DFT results

F on O's site in a stack of monoclinic HfO2(010) between TiN(001) electrodes with 7.5 more O per nm², 4.5 Å from the electrode's outer plane at interface 1, in the monoclinic HfO2, at a site bonded to 3 Hf, 9.4×10¹³ per cm² / r²SCAN (remark: one site in one model; includes a wider rearrangement of the stack; only its sign was checked against measurements) / shift of the metal/oxide barrier for electrons (positive toward higher effective work function) -0.30 eV